DFT results

2H-elemental silver by SCC-DFTB (tight binding) → density of states N(E) averaged over approximately EF ± 0.2 eV 0.351 states/eV per atom, mean carrier speed at the Fermi energy 11.25 10⁵ m/s
Mg3WN3 [Cmcm], (001) surface, 8.9 Å film by vdW-DF3-opt2 → density of states N(E) averaged over approximately EF ± 0.2 eV 0.267 states/eV per atom